Task: estimate the r2SCAN+rVV10 result for bismuth indium selenide (BiInSe<sub>3</sub>) (space group Cmc2<sub>1</sub>).
Answer: layer ionisation energy 6.06 eV, layer electron affinity 4.65 eV, layer thickness between outermost nuclei 7.03 Å, layer spacing in the crystal 10.00 Å and shortest contact between layers 3.71 Å